Calculated properties

NaBeAs (space group P4/nmm) was studied in DFT (PBEsol) (remark: doubtful), where its average electron effective mass equals 0.34 m_e.

Within PBEsol+D3(BJ), CsKRbBiF6 (space group R3) is found to have an average electron effective mass of 2.26 m_e.

Within DFT (r2SCAN), CsNaCdS2 (space group I-4m2) is found to have an average electron effective mass of 0.28 m_e.

Ca4O3F2 (space group C2/m) was studied in DFT (r2SCAN), where its average electron effective mass equals 0.56 m_e.

Within SOGGA, CsAgPo (space group P4/nmm) (remark: doubtful: the gap is so narrow that the bands may be inverted) is found to have an average electron effective mass of 0.07 m_e.

AuCuGa2O4 (space group P-6m2) was studied in LAK, where its average electron effective mass equals 0.44 m_e.

ordered Mg0.2Zn0.8Se0.2Te0.8 (space group Imm2) was studied in vdW-DF3-opt2, where its average electron effective mass equals 0.10 m_e.

HgInF5 (space group Cmcm) was studied in DFT (PBEsol), where its average electron effective mass equals 0.41 m_e.

Ra4BiP3H4 (space group R3m) was studied in DFT (PBEsol), where its average electron effective mass equals 0.52 m_e.

Within MVS, BaCaZnSe3 (space group Cmcm) is found to have an average electron effective mass of 0.44 m_e.

Within AM05, MgCuP (space group F-43m) is found to have an average electron effective mass of 0.09 m_e.

Within r2SCAN+D4, Cd3Mg3S5Te (space group P3m1) is found to have an average electron effective mass of 0.21 m_e.

Within DFT (PBEsol), NaSrP (space group P-62m) is found to have an average electron effective mass of 0.19 m_e.

Within r2SCAN+D3(BJ)-ATM, Fr2AgBiBr6 (space group Fm-3m) is found to have an average electron effective mass of 0.29 m_e.

Within DFT-LDA, Cs3Au2Br (space group Immm) is found to have an average electron effective mass of 0.45 m_e.

Rb2HfF4Cl2 (space group C2/m) was studied in hybrid DFT (HSE06), where its average electron effective mass equals 0.56 m_e.

Within DFT (r2SCAN), SrMg2Ti2O7 (space group Imm2) is found to have an average electron effective mass of 2.14 m_e.

Within DFT (r2SCAN), ordered CdS0.25Se0.5Te0.25 (space group Pmm2) is found to have an average electron effective mass of 0.10 m_e.

Within DFT (PBEsol), Na2ZrF6 (space group P-31m) (remark: doubtful) is found to have an average electron effective mass of 5.95 m_e.

Within optB88-vdW, Zr3S2Se4 (space group P3m1) is found to have an average electron effective mass of 0.53 m_e.

ordered Ba0.5Sr0.5ZnOS (space group P3m1) was studied in DFT (PBEsol), where its average electron effective mass equals 0.25 m_e.

Within DFT (PBEsol), Na2Mg2SbBi (space group P4mm) is found to have an average electron effective mass of 0.07 m_e.

Al6BAs7 (space group R3m) was studied in DFT (r2SCAN), where its average electron effective mass equals 0.12 m_e.

Co2SbAsS2 (space group P21) was studied in DFT (r2SCAN), where its average electron effective mass equals 3.06 m_e.

Within DFT (PBEsol), ordered Rb0.25K0.25Na0.5Mg0.25Zn0.75P (space group Cm) is found to have an average electron effective mass of 0.13 m_e.

Within DFT (PBEsol), Sc2GaAlN4 (space group P2/m) (remark: doubtful) is found to have an average electron effective mass of 0.41 m_e.

Within DFT (PBEsol), Pb3ZnSTe3 (space group Amm2) is found to have an average electron effective mass of 0.18 m_e.

Within DFT (r2SCAN), Ga2Al2BP5 (space group R3m) is found to have an average electron effective mass of 0.22 m_e.

SnPb3O6 (space group R3) was studied in DFT (PBEsol), where its average electron effective mass equals 1.51 m_e.

Within DFT (r2SCAN), Ti3Pt3GeSi2 (space group Imm2) (remark: doubtful) is found to have an average electron effective mass of 0.55 m_e.

NaAlSnO4 (space group I-4) was studied in hybrid DFT (HSE06), where its average electron effective mass equals 0.46 m_e.

AlPO2S2 (space group P1) was studied in DFT (PBEsol), where its average electron effective mass equals 0.83 m_e.